Sc2SiTe in R-3m, (10-10) surface, 4.5 Å film
functional: PBEsol
surface energy: 1.1 J/m²

BaNiGa2(11-20) slab in R-3m, 8.3 Å film
functional: r²SCAN
surface energy: 0.8 J/m²

Sr2RhGa6(10-10) slab in P-3m1, 15.6 Å film
functional: PBEsol
surface energy: 0.7 J/m²

ordered In0.25Ga0.25Al0.5P(100) slab in I-42m, 11.1 Å film
functional: MACE-MPA-0 (machine-learned potential)
surface energy: 1.0 J/m²

RbO4Br(100) slab in Pnma, 4.7 Å film
functional: PBEsol
surface energy: 0.1 J/m²

Fe2Zr3Si4 in C2/m, (010) surface, 7.8 Å film
functional: LDA
remark: doubtful: it includes the strain energy of another functional's geometry
surface energy: 2.7 J/m²

Ni6Zn2Ge(10-10) slab in P-62m, 11.7 Å film
functional: PET-OMat-S (machine-learned potential)
surface energy: 1.7 J/m²

BaPtIn3(100) slab in P4/nmm, 9.6 Å film
functional: HSE06
remark: doubtful: it includes the strain energy of another functional's geometry
surface energy: 0.7 J/m²

TaRh2Al in P4/mmm, (110) surface, 6.1 Å film
functional: BEEF-vdW
remark: doubtful: it includes the strain energy of another functional's geometry
surface energy: 2.4 J/m²

TaMoO4(110) slab in I4_1md, 4.9 Å film
functional: MS0
remark: doubtful: it includes the strain energy of another functional's geometry
surface energy: 1.4 J/m²

CaMgCu(100) slab in P4/nmm, 4.2 Å film
functional: PBEsol
surface energy: 0.7 J/m²

WCr2(10-10) slab in P6_3/mmc, 8.2 Å film
functional: r2SCAN+rVV10
surface energy: 3.8 J/m²